Calculated properties

[r2SCAN, against HSE06's band edges] Bi24V2O41 (P222), Sn on the Bi site: donor ionisation energy (EC − ED) = 0.60 eV, acceptor energy level EA measured from the top of the valence band = 2.20 eV, ionization energy of the deepest defect level, measured from the nearer band edge = 0.60 eV
[r2SCAN, against HSE06's band edges] InGa2AlO6 (C2/c), interstitial Cl: donor ionisation energy (EC − ED) = 1.68 eV, acceptor energy level EA measured from the top of the valence band = 2.16 eV, ionization energy of the deepest defect level, measured from the nearer band edge = 1.68 eV
[r2SCAN, against HSE06's band edges] KCu2VS4 (Ama2), Ni on the Cu site: donor ionisation energy (EC − ED) = 1.60 eV, ionization energy of the deepest defect level, measured from the nearer band edge = 0.80 eV, acceptor energy level EA measured from the top of the valence band = 1.31 eV, classical capture barrier = 1.00 eV, E_peak of the acceptor emission = 1.04 eV
[r2SCAN, against HSE06's band edges] ZnSnAsP (I2_12_12_1), Mg at an interstitial site: donor ionisation energy (EC − ED) = 0.08 eV, ionization energy of the deepest defect level, measured from the nearer band edge = 0.08 eV
[a hydrogen-like model (on r2SCAN's band mass)] BaSr3Ti4O12 (I4mm), Li at an interstitial site (remark: a hydrogen-like estimate): donor ionisation energy (EC − ED) = 0.00 eV, ionization energy of the deepest defect level, measured from the nearer band edge = 0.00 eV
[r2SCAN+rVV10, against HSE06's band edges] ordered Sb2Se2.25S0.75 (P-1), Ag at an interstitial site: donor ionisation energy (EC − ED) = 0.42 eV, acceptor energy level EA measured from the top of the valence band = 1.07 eV, ionization energy of the deepest defect level, measured from the nearer band edge = 0.42 eV
[r2SCAN+rVV10, against HSE06's band edges] zinc-blende magnesium selenide (F-43m), Ru on the Mg site: donor ionisation energy (EC − ED) = 2.29 eV, acceptor energy level EA measured from the top of the valence band = 2.81 eV, ionization energy of the deepest defect level, measured from the nearer band edge = 1.38 eV
[a hydrogen-like model (on r2SCAN+rVV10's band mass)] InGeSe3 (P-31m), interstitial Ag (remark: a hydrogen-like estimate): donor ionisation energy (EC − ED) = 0.01 eV, ionization energy of the deepest defect level, measured from the nearer band edge = 0.01 eV